According to PBEsol+D3(BJ), trigonal SeS2 [P-3m1] has a formation energy of 0.04 eV atom⁻¹.